Ge(100)-(2×1), with one SH and one H on each dimer, and every SH on the same side of the row, Mo atom (in ClMoO2; bonded to 2 O and Cl, and to S of the surface) of the adsorbed product of the step S-H* + MoO2Cl2 → S-MoO2Cl* + HCl, coverage 0.78 per nm² by HSE06 ΔSCF on r2SCAN+rVV10 geometries (remark: not checked against measurements; the product may have lower forms; less sure, as electrons probably drifted into a level that the hole pulls down; less sure for a transition metal in a compound) => Mo 3d5/2 XPS chemical shift vs. Mo bonded to 2 O and 2 Cl in MoO$_2$Cl$_2$ vapor -3.55 eV
4H-SiC, point defect Ir$_{i}$, 4H polytype, charge +1 by r2SCAN => QTAIM charge of a single C atom 1.8 Å away from the defect centre -1.54 e, q$_{Bader}$(C) averaged over 2 atoms 2.2 Å from the defect center -2.50 e, q$_{Bader}$(Si) averaged over 2 atoms 2.2 Å from the defect center 2.59 e, partial charge q from Bader analysis of one Si atom 2.5 Å away from the defect center, the lower in signed value of 2 types there 2.69 e, Bader charge on a single Si atom at 2.5 Å from the defect centre, the higher of 2 distinct values there 2.75 e, q$_{Bader}$(Si) averaged over 2 atoms 2.7 Å from the defect center 2.71 e
decomposition of adsorbed SiH$_2$Cl$_2$ to adsorbed SiH$_2$Cl and adsorbed Cl on silicon-terminated TaSi$_2$(10$\bar{1}$2) with 11.8 preadsorbed silicon atoms per square nanometer, 1.53 nm² cell by rev-vdW-DF2 (remark: this method missed its lab check on clean surfaces' barriers; it binds differently on the clean surface) => change in apparent activation energy relative to the clean surface, both measured from the gas phase 0.76 eV
amorphous In-Ga oxide (In:Ga = 1:5), In atom (neighbours O at 2.07, 2.09, 2.16, 2.26, 2.27 and 2.36 Å; nearest metal Ga at 2.91 Å), defect-free, quenched sample 3 by r2SCAN ΔSCF (remark: not checked against measurements; a learned potential made the glass) => In 3d XPS binding energy shift vs. the mean over In atoms in the defect-free film -0.12 eV
(110) face of bare niobium, ordered monolayer of the phosphonic acid C4H11O3P (R-PO(OH)2 → RPO3H* + ½ H2, R = butyl), 5.21 molecules per nm², 2 per cell by rev-vdW-DF2 => N$_{gauche}$ in the tails 0 per cell, average number of bonds anchoring the adsorbate to the surface 3.5 per molecule, average O(molecule)–Nb(surface) bond distance 2.34 Å
In-Ga-Zn oxide (amorphous, 1:4:1 metal atomic ratio), Ga atom (neighbours O at 1.81, 1.82, 1.89 and 1.90 Å; nearest metal In at 2.85 Å; 6.15 Å from the defect) at an O vacancy holding one H (charge 0; as H on metal; the missing O was bonded to 3 Ga; nearest metals Ga at 1.8 Å, Ga at 2.1 Å, Ga at 2.3 Å, Zn at 2.8 Å and Ga at 3.1 Å) by LAK on r2SCAN geometries (remark: not checked against measurements; a learned potential made the glass; the isotropic part lacks core polarization; this form is never the stable one in HSE06) => Ga-69 isotropic HFCC 155 MHz, smallest-magnitude principal value of the ⁶⁹Ga hyperfine tensor 150 MHz, principal ⁶⁹Ga HFCC (middle in magnitude) 151 MHz, ⁶⁹Ga hyperfine coupling A$_{zz}$ (largest-magnitude principal value) 163 MHz
Co-Fe compound CoFe (space group #221), in tension along [100], other stresses relaxed by r2SCAN => true tensile stress at 1% strain 2.18 GPa, true tensile stress at 2.5% strain 4.97 GPa, true tensile stress at 5% strain 9.42 GPa, true tensile stress at 7.5% strain 13.2 GPa, true tensile stress at 10% strain 16.1 GPa, true tensile stress at 12.5% strain 19.0 GPa
TaN (space group P-6m2), Na migration by the interstitial mechanism by r2SCAN => q$_{Bader}$(Na) at the transition state 0.74 e, Na magnetic moment at the saddle point 0 μB, defect relaxation volume in the saddle-point configuration 15.1 Å^3, shortest Na–Ta separation in the transition-state geometry 2.08 Å, shortest Na–N separation in the transition-state geometry 2.23 Å
pristine MgO(100), one impact of a neutral 50 eV Ar atom, incident along the normal, on a line that passes 0.62 Å from O at the top and 1.48 Å from Mg at the top, slab at 0 K, at the moment of the greatest force on the projectile by r2SCAN+rVV10 on r2SCAN geometries (remark: not checked against measurements; one trajectory, not a mean) => potential energy relative to the slab at rest and the projectile at infinity 16.38 eV
α-Al$_2$O$_3$ (space group #167), Cl$_{O}$-N$_{O}$ complex, in its lowest form at each charge by r2SCAN (remark: the supercell may bias an open shell's anisotropy; not checked against measurements) => change in formation energy per unit tensile biaxial strain in the (001) plane for charge state +1 with the Fermi level at the valence band maximum -266 meV/%, minimum ∂E$_{form}$/∂ε over orientations, uniaxial tension along [100] with lateral relaxation, charge state +1, Fermi level at E$_v$ -102 meV/%, upper limit over orientations of the formation energy vs. tensile strain slope, uniaxial stress along [100], charge +1, Fermi energy at the valence band edge -78 meV/%
V_O with added H near the a-HfO$_2$/a-SiO$_2$ interface, 0.8 Å into the amorphous SiO2 from interface 1 by HSE06 (remark: one site in one model; not checked against measurements) => binding energy of H relative to a free H atom (positive if bound), charge state +1 before and after binding 3.46 eV, binding energy of H relative to a free H atom (positive if bound), charge state 0 before and after binding 0.35 eV, detachment energy of hydrogen as a free atom when the Fermi level lies at midgap of amorphous HfO$_2$ 2.14 eV
single cobalt adatom at an A-type step, with its square microfacet, on Ag(111) by transition-state theory on RPBE with r2SCAN+rVV10's prefactor (remark: the same calculation in r2SCAN+rVV10 missed its lab check on barriers; the prefactor is assumed, and may be tenfold off; only a scale, as the barrier is under 3 kT) => step-edge exchange rate per path for adatom descent at 400 °C 1.3e+11 s⁻¹